DFT results

Crystal, Symmetry, Case, Theory, Calculated lowest direct bandgap [eV]
MgS2SeZn2(100) surface, "I-4m2, No. 119", 4.0 Å slab, HSE06@PBE, 3.686